{"compound": "NbVN2", "space_group": "P-6m2, No. 187", "method": "DFT-PBEsol", "DOS within ~0.4 eV of E_F [states/eV per atom]": 0.355}